[r2SCAN] La2SnTe (#15): mass per unit volume = 6.13 g/cm3, energy relative to competing phases = 4 meV/atom, atomization energy per atom = 4.78 eV atom⁻¹, N(EF) = 0.15 per eV per atom